DFT results

| compound | space group | system | functional | remark | result |
|---|---|---|---|---|---|
| GaInPd2Ca | - | (100)-oriented film, roughly 9 angstroms thick, using the ordered phase's crystallographic axes | r2SCAN | - | density of states N(E) averaged over approximately EF ± 0.2 eV 0.470 states/eV per atom |
| RbKGeI4 | Cmcm, orthorhombic | - | PBEsol+D3 | doubtful: it includes the strain energy of another functional's geometry | energy of mixing ΔE_mix (reference states: Rb2GeI4 and K2GeI4, both in space group I4/mmm) 1.312 meV per atom |